Computed values

a free pair of neutral chromium and xenon atoms (zero of energy at infinitely separated atoms, lowest electronic state obtained) was studied in scalar-relativistic CCSD(T) (remark: not checked against measurements), where its energy relative to the separated atoms at R = 3.25 Å equals 0.033 eV.
Within scalar-relativistic MP2, a free pair of neutral sulfur and tungsten atoms (zero of energy at infinitely separated atoms, lowest electronic state obtained) (remark: not checked against measurements) is found to have an energy relative to the separated atoms at R = 0.45 Å of 2276.5 eV, an energy relative to the separated atoms at R = 0.5 Å of 1631.2 eV, an energy relative to the separated atoms at R = 0.6 Å of 890.9 eV, an energy relative to the separated atoms at R = 0.7 Å of 525.4 eV and an energy relative to the separated atoms at R = 0.8 Å of 321.7 eV.
Within scalar-relativistic Hartree-Fock, a free pair of neutral neon and scandium atoms (zero of energy at infinitely separated atoms, lowest electronic state obtained) (remark: not checked against measurements) is found to have an energy relative to the separated atoms at R = 0.125 Å of 10507.8 eV, an energy relative to the separated atoms at R = 0.15 Å of 7681.0 eV, an energy relative to the separated atoms at R = 0.2 Å of 4439.3 eV, an energy relative to the separated atoms at R = 0.25 Å of 2776.3 eV, an energy relative to the separated atoms at R = 0.3 Å of 1858.5 eV and an energy relative to the separated atoms at R = 0.35 Å of 1318.6 eV.
a free pair of neutral beryllium and iridium atoms (zero of energy at infinitely separated atoms, lowest electronic state obtained) was studied in scalar-relativistic CCSD(T) (remark: not checked against measurements; lacks spin-orbit coupling, which matters here; less sure, as one determinant describes the pair poorly), where its energy relative to the separated atoms at R = 1.6 Å equals -1.209 eV.
an isolated pair of neutral Cr and Pb atoms (lowest electronic state found, relative to the separate atoms) was studied in scalar-relativistic r2SCAN (remark: not checked against measurements), where its energy relative to the separated atoms at R = 0.7 Å equals 785.0 eV, its energy relative to the separated atoms at R = 0.8 Å equals 467.4 eV and its energy relative to the separated atoms at R = 0.9 Å equals 292.8 eV.
a free pair of neutral chromium and osmium atoms (zero of energy at infinitely separated atoms, lowest electronic state obtained) was studied in scalar-relativistic r2SCAN (remark: not checked against measurements; lacks spin-orbit coupling, which matters here), where its energy relative to the separated atoms at R = 1.6 Å equals 1.357 eV, its energy relative to the separated atoms at R = 1.8 Å equals -1.413 eV and its energy relative to the separated atoms at R = 2 Å equals -2.091 eV.
Within scalar-relativistic Hartree-Fock, a free pair of neutral phosphorus and krypton atoms (zero of energy at infinitely separated atoms, lowest electronic state obtained) (remark: not checked against measurements) is found to have an energy relative to the separated atoms at R = 0.5 Å of 1113.4 eV, an energy relative to the separated atoms at R = 0.6 Å of 625.3 eV, an energy relative to the separated atoms at R = 0.7 Å of 379.1 eV, an energy relative to the separated atoms at R = 0.8 Å of 247.1 eV, an energy relative to the separated atoms at R = 0.9 Å of 168.9 eV and an energy relative to the separated atoms at R = 1 Å of 116.9 eV.
Within scalar-relativistic r2SCAN, an isolated pair of neutral Na and Bi atoms (lowest electronic state found, relative to the separate atoms) (remark: not checked against measurements; lacks spin-orbit coupling, which matters here) is found to have an energy relative to the separated atoms at R = 0.9 Å of 191.5 eV, an energy relative to the separated atoms at R = 1 Å of 122.6 eV, an energy relative to the separated atoms at R = 1.1 Å of 79.28 eV, an energy relative to the separated atoms at R = 1.2 Å of 52.17 eV, an energy relative to the separated atoms at R = 1.3 Å of 35.05 eV and an energy relative to the separated atoms at R = 1.4 Å of 24.03 eV.
a free pair of neutral lithium and cesium atoms (zero of energy at infinitely separated atoms, lowest electronic state obtained) was studied in scalar-relativistic CCSD(T) (remark: not checked against measurements), where its energy relative to the separated atoms at R = 1.4 Å equals 13.23 eV, its energy relative to the separated atoms at R = 1.5 Å equals 9.565 eV, its energy relative to the separated atoms at R = 1.6 Å equals 6.939 eV, its energy relative to the separated atoms at R = 1.8 Å equals 3.734 eV, its energy relative to the separated atoms at R = 2.6 Å equals 0.107 eV and its energy relative to the separated atoms at R = 2.8 Å equals -0.216 eV.
an isolated pair of neutral Sn and Te atoms (lowest electronic state found, relative to the separate atoms) was studied in scalar-relativistic ωB97M-V (remark: not checked against measurements), where its energy relative to the separated atoms at R = 0.8 Å equals 746.9 eV, its energy relative to the separated atoms at R = 0.9 Å equals 476.8 eV, its energy relative to the separated atoms at R = 1 Å equals 301.9 eV, its energy relative to the separated atoms at R = 1.1 Å equals 192.4 eV, its energy relative to the separated atoms at R = 1.2 Å equals 124.2 eV and its energy relative to the separated atoms at R = 1.3 Å equals 81.19 eV.
a free pair of neutral germanium and tantalum atoms (zero of energy at infinitely separated atoms, lowest electronic state obtained) was studied in scalar-relativistic r2SCAN (remark: not checked against measurements), where its energy relative to the separated atoms at R = 0.35 Å equals 8112.1 eV, its energy relative to the separated atoms at R = 0.4 Å equals 5484.0 eV, its energy relative to the separated atoms at R = 0.45 Å equals 3843.9 eV, its energy relative to the separated atoms at R = 0.5 Å equals 2763.1 eV, its energy relative to the separated atoms at R = 0.6 Å equals 1466.9 eV and its energy relative to the separated atoms at R = 0.7 Å equals 801.8 eV.
Within scalar-relativistic PBE0, a free pair of neutral sulfur and scandium atoms (zero of energy at infinitely separated atoms, lowest electronic state obtained) (remark: not checked against measurements) is found to have an energy relative to the separated atoms at R = 0.15 Å of 11583.3 eV, an energy relative to the separated atoms at R = 0.2 Å of 6644.1 eV, an energy relative to the separated atoms at R = 0.25 Å of 4241.0 eV, an energy relative to the separated atoms at R = 0.3 Å of 2885.7 eV, an energy relative to the separated atoms at R = 0.35 Å of 1975.2 eV and an energy relative to the separated atoms at R = 0.4 Å of 1394.4 eV.
Within scalar-relativistic LDA, a free pair of neutral helium and calcium atoms (zero of energy at infinitely separated atoms, lowest electronic state obtained) (remark: not checked against measurements) is found to have an energy relative to the separated atoms at R = 3.25 Å of 0.045 eV, an energy relative to the separated atoms at R = 3.5 Å of 0.019 eV and an energy relative to the separated atoms at R = 3.75 Å of 0.005 eV.
an isolated pair of neutral Zn and Ru atoms (lowest electronic state found, relative to the separate atoms) was studied in scalar-relativistic PBE0 (remark: not checked against measurements), where its energy relative to the separated atoms at R = 2.2 Å equals -0.122 eV and its energy relative to the separated atoms at R = 2.4 Å equals -0.486 eV.
a free pair of neutral zinc and niobium atoms (zero of energy at infinitely separated atoms, lowest electronic state obtained) was studied in scalar-relativistic CCSD(T) (remark: not checked against measurements), where its energy relative to the separated atoms at R = 1.8 Å equals 4.819 eV, its energy relative to the separated atoms at R = 2 Å equals 1.828 eV, its energy relative to the separated atoms at R = 2.2 Å equals 0.452 eV, its energy relative to the separated atoms at R = 2.4 Å equals -0.165 eV and its energy relative to the separated atoms at R = 2.6 Å equals -0.409 eV.
a free pair of neutral helium and sodium atoms (zero of energy at infinitely separated atoms, lowest electronic state obtained) was studied in scalar-relativistic PBE0 (remark: not checked against measurements), where its energy relative to the separated atoms at R = 2 Å equals 0.323 eV, its energy relative to the separated atoms at R = 2.2 Å equals 0.223 eV, its energy relative to the separated atoms at R = 2.4 Å equals 0.162 eV, its energy relative to the separated atoms at R = 2.6 Å equals 0.119 eV, its energy relative to the separated atoms at R = 2.8 Å equals 0.086 eV and its energy relative to the separated atoms at R = 3 Å equals 0.062 eV.